Calculations on CoPd [P4/mmm] with MEAM (force field) yield a mixing enthalpy (reference states: Pd and Co, both in space group Fm-3m) of -136.1 meV atom⁻¹.